crystal & space group & case & method & result \\
\hline
(11-20) MgZn3S2Se2 surface & P3m1, trigonal & 9.8-Å-thick slab & LDA & ionization energy 6.0 eV \\
CaCuO2 & P4/mmm, tetragonal & neutral Cu vacancy (VCu), 32 atoms/cell & PBEsol & mean outward shift of the defect site's first shell of neighbours 0.106 Å; largest shift of a host atom 0.128 Å \\